First-principles data

* tetragonal Pt2Si: r2SCAN+SOC DOS within ~0.4 eV of E_F 0.274 states/eV per atom
* AsPd5Sc (space group P4/mmm, No. 123): optB88-vdW DOS within ~0.4 eV of E_F 0.266 states/eV per atom
* Si4CSn3 (space group Cm): PBEsol DOS within ~0.4 eV of E_F 0.173 states/eV per atom
* Pd5SnTe2, two-dimensional structure: HSE06 DOS within ~0.4 eV of E_F 0.344 states/eV per atom
* BaCa3Sr2 (space group P4/mmm, No. 123), neutral interstitial N (N_i), 24-atom cell: PBEsol DOS within ~0.4 eV of E_F 1.354 states/eV per atom
* Au3Hf2Rh (space group P4mm, No. 99): r²SCAN DOS within ~0.4 eV of E_F 0.411 states/eV per atom
* Cu2Sb-type MnAlGe (space group P4/nmm): r2SCAN-L DOS within ~0.4 eV of E_F 0.423 states/eV per atom, spin polarization around the Fermi energy -20.86 %, largest local magnetic moment (spin contribution) 1.924 μ_B [experiment: ordered moment 1.7 μB (Cu2Sb type, for Mn, M(I) site)]
* ordered Zr3Ga0.5Al0.5 (space group P-6m2, No. 187): r2SCAN+SOC DOS within ~0.4 eV of E_F 0.814 states/eV per atom
* AgGa2LaRh (space group Cmme, No. 67): HSE12 DOS within ~0.4 eV of E_F 0.399 states/eV per atom
* AlCoMoTi (space group F-43m, No. 216), Mn at the Mo position (Mn_Mo), 1 in 8: PBEsol DOS within ~0.4 eV of E_F 1.181 states/eV per atom, spin polarization around the Fermi energy -1.44 %, total spin moment per cell 22.25 μ_B, largest local magnetic moment (spin contribution) 2.869 μ_B
* B2Nb (space group P-3m1, No. 164), Pb at the Nb position (Pb_Nb), 1 in 18: r2SCAN+SOC DOS within ~0.4 eV of E_F 0.333 states/eV per atom
* IrLa2O2P2Rh (space group P-4m2, No. 115), In at the Rh position (In_Rh), 1 in 4: r²SCAN DOS within ~0.4 eV of E_F 0.381 states/eV per atom
* Ge3La2MnRh4 (space group P-4m2, No. 115), neutral Mn-on-La antisite (Mn_La), 30-atom cell: r²SCAN (remark: not the ground state) DOS within ~0.4 eV of E_F 0.527 states/eV per atom, spin polarization around the Fermi energy -6.13 %, total spin moment per cell 16.79 μ_B, largest local magnetic moment (spin contribution) 4.577 μ_B
* anti-CdI2-type OTi2: SOGGA DOS within ~0.4 eV of E_F 0.427 states/eV per atom
* Fe5Si3 (space group P63/mcm, No. 193): r²SCAN DOS within ~0.4 eV of E_F 0.683 states/eV per atom, spin polarization around the Fermi energy -57.21 %, largest local magnetic moment (spin contribution) 2.153 μ_B [experiment: ordered moment 1.55 μB (Mn5Si3 type, for Fe, other of two inequivalent Fe sites)]
* CoHf2NiSi2 (space group R3m, No. 160), Ge at the Si position (Ge_Si) (next to 3 Co and 1 Ni), 1 in 8: PBEsol DOS within ~0.4 eV of E_F 1.013 states/eV per atom, spin polarization around the Fermi energy -9.16 %, total spin moment per cell 2.227 μ_B, largest local magnetic moment (spin contribution) 0.294 μ_B